crystal, symmetry, system, functional, computed band gap [eV]
InGa2As3(100), "C2, monoclinic", film 6.1 angstroms in thickness, HSE06, 0.9
AlB5N6, "C2, monoclinic", -, HISS, 5.9